{"formula": "a free-standing (211) film of 5 cation layers cut from antipolar orthorhombic (Pbca) HfO2", "case": "indexed on a 10.0 × 5.2 × 5.0 Å cell, with 8 H2O taken up on each face per 89 Å² cell", "xc": "r2SCAN on r2SCAN+rVV10 geometries", "remark": "not checked against measurements; some molecules are loosely bound and turn easily; sensitive to the arrangement of H", "magnitude of the vacuum potential step across the slab [eV]": 0.01}
{"formula": "t-ZrO2 (110) slab in vacuum (P42/nmc, 8 cation layers)", "case": "indexed in a 3.6 × 3.6 × 5.2 Å basis, double-sided H2O adsorption, 2 per side per 26 Å² cell", "xc": "HSE06 on r2SCAN+rVV10 geometries", "remark": "not checked against measurements; sensitive to the arrangement of H", "magnitude of the vacuum potential step across the slab [eV]": 0.00, "ionization potential change ΔI compared with the bare slab (bulk valence band top to vacuum level, both faces averaged) [eV]": -2.08}
{"formula": "free-standing (101)-cut membrane of rutile-structured TiO2 (P42/mnm) comprising 6 cationic layers", "case": "2 adsorbed NH3 per face in a 2×1 cell (50 Å²)", "xc": "LDA on r2SCAN+rVV10 geometries", "remark": "not checked against measurements; sensitive to the arrangement of H", "magnitude of the vacuum potential step across the slab [eV]": 0.00}
{"formula": "a free-standing (100) film of 6 cation layers cut from monoclinic (P21/c) Hf0.5Zr0.5O2", "case": "Hf and Zr in alternate planes, with 1 H2O taken up on each face per 27 Å² cell", "xc": "LDA on r2SCAN+rVV10 geometries", "remark": "not checked against measurements; sensitive to the arrangement of H", "magnitude of the vacuum potential step across the slab [eV]": 0.01}